{"formula": "Mg3BSb3", "sg": "P6_3/m, No. 176", "xc": "r2SCAN+rVV10", "elastic shear modulus [GPa]": 9, "Young's modulus [GPa]": 23}
{"formula": "CoNiSi2", "sg": "Pmn2_1, No. 31", "xc": "DFT-r2SCAN", "elastic shear modulus [GPa]": 92, "Young's modulus [GPa]": 237}
{"formula": "Ti6CCl14", "sg": "Cmce, No. 64", "xc": "r2SCAN+U", "elastic shear modulus [GPa]": 14, "Young's modulus [GPa]": 33}
{"formula": "La3OsSbSiO2Br", "sg": "P4/nmm, No. 129", "xc": "r2SCAN+rVV10", "elastic shear modulus [GPa]": 36, "Young's modulus [GPa]": 93}
{"formula": "Ba2IrO3", "sg": "Immm", "xc": "DFT-r2SCAN", "elastic shear modulus [GPa]": 52, "Young's modulus [GPa]": 134}
{"formula": "NiFe2AsTe2", "sg": "Pm, No. 6", "xc": "DFT-r2SCAN", "elastic shear modulus [GPa]": 12, "Young's modulus [GPa]": 30}
{"formula": "AlNb7V7AsO32", "sg": "P1, No. 1", "xc": "r2SCAN+U", "elastic shear modulus [GPa]": 104, "Young's modulus [GPa]": 271}
{"formula": "BaCaLa6Cu4N8", "sg": "Amm2", "xc": "DFT-r2SCAN", "elastic shear modulus [GPa]": 52, "Young's modulus [GPa]": 134}